{"formula": "In₂O₃ (space group Ia-3) with 6.25% of the In atoms replaced by Bi (1.9×10²¹ cm⁻³)", "case": "ordered array of neutral impurities, 6 nearest-neighbor O, pure host's r2SCAN lattice, local symmetry -3, spin-orbit coupling neglected", "xc": "TASK on r²SCAN geometries", "remark": "not checked against measurements; another form is close in energy, and other methods may prefer it", "doping-induced valence band edge shift (aligned at the host cores) [eV]": -0.051, "remaining spectral weight at the top of the valence band [%]": 95, "atom-projected weight of Bi at the valence band edge EV [%]": 0.4}
{"formula": "the reaction RuCl4* → RuCl3* + Cl* on Ru(0001) precovered with 13.8 Al per nm²", "case": "1.02 nm² cell", "xc": "r²SCAN+rVV10//rev-vdW-DF2", "remark": "the same calculation in rev-vdW-DF2 missed its lab check on clean surfaces' barriers; may be bound too weakly, as this method favours another spin; further bonds break past the saddle", "Ea from the adsorbed reactant [eV]": 0.48, "saddle-point energy with respect to the gaseous reactant [eV]": -5.76, "transition-state destabilisation relative to the clean surface, both energies referenced to the gas (positive = less stable) [eV]": 0.68}
{"formula": "gaseous In(acac)3", "case": "name: tris(acetylacetonato)indium", "xc": "binary-encounter-Bethe (BEB) theory on G0W0 levels//ωB97X-D3(BJ)", "remark": "not checked against measurements", "total cross section for ionization by electron impact at 10 eV [Å²]": 0.899, "total cross section for ionization by electron impact at 12 eV [Å²]": 2.68, "total cross section for ionization by electron impact at 15 eV [Å²]": 7.10, "total cross section for ionization by electron impact at 20 eV [Å²]": 18.0, "total cross section for ionization by electron impact at 30 eV [Å²]": 34.3, "total cross section for ionization by electron impact at 50 eV [Å²]": 48.8}
{"formula": "(101) surface of α-cristobalite SiO₂ with 4.9 Q³ silanols/nm²", "case": "band of the antisymmetric Si-C stretch of CH3 bonded to Si (mixed with the rock of CH3 bonded to Si; skeletal bend at Si bonded to two C and two O; one mode per cell) at the reacting site after the step O-H* + SiMe3(OEt) → O-SiMe2(OEt)* + CH4, cell area 1.6 nm²", "xc": "r²SCAN+rVV10", "remark": "not checked against measurements; the product may have lower forms", "IIR per cell (E ⊥ surface) [km/mol]": 3.7}
{"formula": "amorphous InGaZnO_x (In/Ga/Zn molar ratio 1/4/1)", "case": "Ga atom (bonded to 4 O; 3.05 Å from the defect) at interstitial H (charge +1; as a hydroxyl; nearest metals Ga at 2.4 Å, Ga at 2.4 Å, Ga at 2.8 Å, Zn at 3.0 Å and Ga at 3.1 Å)", "xc": "r²SCAN", "remark": "such values missed their lab check; a learned potential made the glass", "nuclear quadrupole coupling constant C_Q of ⁷¹Ga [MHz]": -11.2, "asymmetry ηQ of the quadrupole coupling tensor": 0.51}
{"formula": "amorphous InGaZnO_x (In/Ga/Zn molar ratio 3/1/1)", "case": "O atom (neighbours Zn at 1.99 Å (which has 4 O), In at 2.15 Å (5 O), In at 2.15 Å (5 O), In at 2.17 Å (6 O); 2.56 Å from the defect) at an O vacancy (charge 0; the missing O was bonded to 4 In; nearest metals In at 1.8 Å, In at 2.1 Å, In at 2.4 Å, In at 2.6 Å and In at 3.8 Å)", "xc": "r²SCAN", "remark": "not checked against measurements; a learned potential made the glass; with the core hole its sign may differ", "ΔEB(O 1s, initial state) with respect to the pristine-film O average [eV]": 0.29, "O 1s binding energy shift without final-state effects, relative to the same atom in the absence of the defect [eV]": 0.37}
{"formula": "hafnon (HfO₄Si)", "case": "P-Ti pair (P_Si–Ti_Hf), most favourable atomic arrangement for each defect charge", "xc": "HSE06", "remark": "the supercell may bias an open shell's anisotropy; not checked against measurements", "ΔEf (q = 0) at a hydrostatic volume change ΔV/V0 = -1.5% [meV]": -84, "ΔEf (q = 0) at a hydrostatic volume change ΔV/V0 = +1.5% [meV]": 72, "change in defect formation energy at -2% biaxial strain in the (001) plane for charge state 0 [meV]": -215, "change in defect formation energy at +2% biaxial strain in the (001) plane for charge state 0 [meV]": 125, "change in defect formation energy at -1% strain under uniaxial stress along [100] for charge state 0, most favorable orientation [meV]": -61, "change in defect formation energy at +1% strain under uniaxial stress along [100] for charge state 0, most favorable orientation [meV]": 21}
{"formula": "amorphous InGaZnO_x (In/Ga/Zn molar ratio 5/1/6)", "case": "O atom (bonded to 2 In and 2 Zn; 3.03 Å from the defect) at an O vacancy holding one H (charge -1; as H on metal; the missing O was bonded to 3 In and 1 Zn; nearest metals Zn at 1.7 Å, In at 1.9 Å, In at 2.7 Å, Zn at 3.1 Å and In at 3.2 Å)", "xc": "LAK on r²SCAN geometries", "remark": "such values missed their lab check; a learned potential made the glass; metals trap two of the electrons, and in HSE06 such forms are almost never as stable as charge +1", "C_Q(¹⁷O) [MHz]": -2.67}
{"formula": "amorphous InGaZnO_x (In/Ga/Zn molar ratio 2/1/3)", "case": "O atom (bonded to 1 In and 3 Zn; 3.58 Å from the defect) at an O vacancy with one H 3.7 Å away (charge +1; as H on metal; the missing O was bonded to 3 In and 2 Zn; the metals nearest to the vacant site are Zn at 2.2 Å, In at 2.2 Å, In at 2.3 Å, In at 2.5 Å and Zn at 2.5 Å)", "xc": "HSE06 on r²SCAN geometries", "remark": "such values missed their lab check; a learned potential made the glass", "C_Q(¹⁷O) [MHz]": 3.18}
{"formula": "As on Al's site near the interface of Al2O3 on cation-terminated In0.5Ga0.5As(001)", "case": "5.8 Å into the amorphous Al2O3 from interface 1, the upper cation-terminated (001) face of In0.5Ga0.5As against Al2O3, at a site bonded to 5 O", "xc": "HSE06", "remark": "one site in one model; one charge is only metastable; this method missed its lab check", "energy of the +2/+1 transition level relative to the valence-band edge of In₀.₅Ga₀.₅As [eV]": 0.77, "depth of the (+2/+1) level below the In₀.₅Ga₀.₅As conduction band minimum [eV]": -0.25, "Et − Ev (+2/+1), a-Al₂O₃ [eV]": 2.88, "thermodynamic transition level (+2/+1), energy below the conduction band minimum of amorphous Al₂O₃ [eV]": 2.55}
{"formula": "the aqueous reaction H2O + Si(OH)3(SiH(SiH3)2) → Si(OH)4 + SiH2(SiH3)2", "case": "undissociated molecules at 1 mol/L in pure water, no explicit solvent", "xc": "r²SCAN-D4/SMD//B3LYP-D4", "remark": "checked against only a few measurements", "free energy of reaction ΔGr (T = 25 °C) [kJ mol⁻¹]": -115.2}
{"formula": "bilayer CaI₂ with parallel AbC AbC stacking", "case": "stacking sequence read from the bottom up, capital letters denote anions", "xc": "LDA", "remark": "not checked against measurements", "E_VBM − E_vac (top side) [eV]": -6.695, "conduction band minimum relative to the top vacuum level [eV]": -3.280}
{"formula": "clean AlN(11-20)", "case": "reaction C3H8(g) → CH(CH3)2* + H* (dissociative adsorption; CH(CH3)2 goes to the Al atom and H to the N atom) at two bonded surface atoms (bare Al and bare N), 1.07 nm² cell", "xc": "transition-state theory on r²SCAN+rVV10", "remark": "this method missed its lab check on barriers", "log10 of the reaction rate per free site (s⁻¹) from the gas phase at 1 Torr and 1100 °C": -1.3, "log10 of the reaction rate per free site (s⁻¹) from the gas phase at 1 Torr and 1350 °C": -0.7, "log10 of the reaction rate per free site (s⁻¹) from the gas phase at 1 Torr and 1600 °C": -0.2, "base-10 logarithm of the forward reaction rate constant (s⁻¹) from the adsorbed complex at 1100 °C": 7.1, "base-10 logarithm of the forward reaction rate constant (s⁻¹) from the adsorbed complex at 1350 °C": 7.9, "base-10 logarithm of the forward reaction rate constant (s⁻¹) from the adsorbed complex at 1600 °C": 8.5}
{"formula": "solid LiF", "sg": "Fm-3m", "case": "etch reaction LiF(s) + THF(g) → LiF(THF)(g)", "xc": "RPBE//r²SCAN+rVV10", "remark": "only r2SCAN+rVV10 has a lab check's verdict", "ΔE_overall per atom removed [eV]": 1.61}
{"formula": "bare non-crystalline Al₂O₃", "case": "one impact of a neutral 25 eV Ar atom, incident along the normal, aimed at a point 0.1 Å from the highest Al atom, on a line that passes 0.10 Å from Al 0.5 Å below the top and 1.69 Å from O at the top, slab at 0 K, at the moment of the greatest force on the projectile", "xc": "r²SCAN molecular dynamics", "remark": "one trajectory, not a mean; a learned potential made the glass", "force on the incident particle [eV/Å]": 49.9, "instantaneous distance of the projectile from the nearest aluminum atom [angstrom]": 1.48, "height of the topmost host atom minus that of the projectile [angstrom]": -0.83, "instantaneous projectile kinetic energy [eV]": 6.23}
{"formula": "single quintuple layer of Al₂SeTe₂ in the α-In₂Se₃ type with Se-Al-Te-Al-Te atomic sheets from the bottom", "case": "reversed polarity (4-fold metal at top), cell clamped to the polar one (4-fold metal at bottom)", "xc": "PBEsol with spin-orbit coupling", "remark": "not checked against measurements", "calculated bandgap [eV]": 0.63}
{"formula": "Cl on O's site in amorphous In-Ga-Zn oxide (In:Ga:Zn = 2:1:2)", "case": "at an O site originally bonded to Zn at 2.03 Å, Zn at 2.08 Å, In at 2.11 Å, In at 2.25 Å", "xc": "HSE06", "remark": "a learned potential made the glass; not checked against measurements; one site in one model; a lower form exists; includes a lasting rearrangement of the glass", "Fermi level, counted upwards from the conduction band minimum, at which the ion takes two electrons and parts into a neutral O vacancy and a distant ion (charge +1) [eV]": 0.73}
{"formula": "zinc-blende AsGa", "case": "Ga-Si pair (Ga_As–Si_As), charge 0, spin 1/2, about C1 symmetry, nucleus: Si with 4 Ga at 2.36 to 2.45 Å, part of the defect, 4.09 Å from the atom with the most spin", "xc": "HSE06", "remark": "sensitive to the k-mesh", "Voronoi spin population of the atom [electrons]": 0.005, "site-projected net spin of p character (PAW sphere) [electrons]": 0.003}
{"formula": "Mo3Si", "sg": "Pm-3n", "case": "Cd on Si's site, rich limits set by the pure elements or spontaneous vacancies, ignoring other compounds", "xc": "PBEsol on r²SCAN geometries", "remark": "not checked against measurements", "Cd impurity formation energy in the Mo-rich limit, referenced to bulk Cd [eV]": 1.23, "Cd impurity formation energy in the Si-rich limit, referenced to bulk Cd [eV]": 2.71}
{"formula": "orthorhombic Pca2_1 HfO₂ with Al and Gd on 6.25% and 6.25% of the cation sites and compensating V_O on 3.12% of the O sites", "case": "stress-free, Hf₂₈Al₂Gd₂O₆₂ SQS supercell, one configuration", "xc": "r²SCAN+rVV10", "remark": "not checked against measurements; the polar phase is strongly distorted", "unit-cell edge length a [angstrom]": 5.196, "unit-cell parameter b [angstrom]": 5.057, "c-axis lattice constant [angstrom]": 5.057}
{"formula": "Si₀.₅Ge₀.₅(100)-(2 × 1) with singly H-capped dimer atoms and 6.5 × 10¹⁴ cm⁻² of added O", "case": "recoil ejection of SiHO2 from the surface, kick along the outward normal to the group SiHO2 as a whole with ligands that it shared with its neighbours, which has 1 Si-O, 1 O-Ge and 1 O-Si bonds to the surface and whose Si lies 1.21 Å below the highest atom, 1.22 nm² cell at 0 K", "xc": "HSE06 on r²SCAN geometries", "remark": "not checked against measurements", "frozen-geometry removal energy E_rem of neutral SiHO₂ [eV]": 12.50}
{"formula": "polar orthorhombic (Pca21) ZrO2 with Lu on 6.25% of the cation sites and compensating vacancies on 1.56% of the O sites", "case": "clamped to the polar phase's (001) plane at +2% biaxial strain, in its own lowest orientation, one quasi-random Zr30Lu2O63 cell", "xc": "r²SCAN+rVV10", "cell volume normalized per cation site [Å³]": 34.87, "average in-plane normal stress, (σ1 + σ2)/2, tension positive [GPa]": 5.7}
{"formula": "F on O's site in amorphous In-Ga-Zn oxide (In:Ga:Zn = 1:3:6)", "xc": "r²SCAN", "remark": "a learned potential made the glass; not checked against measurements; some of the neutral vacancies are shallow in r2SCAN, and may ionise in a larger cell", "standard deviation over sites of the Fermi level, counted upwards from the conduction band minimum, at which the ion takes two electrons and parts into a neutral O vacancy and a distant ion (charge +1) [eV]": 0.23}
{"formula": "beta-Ga2O3", "sg": "C2/m", "case": "Be on Ga's site next to Si on Ga's site, in its lowest form at each charge", "xc": "HSE06", "remark": "not checked against measurements", "relaxation volume for q = +1, EF at the VBM [Å³]": -10.7, "ΔV_rel (q = +1, EF = EC) [Å³]": -3.3}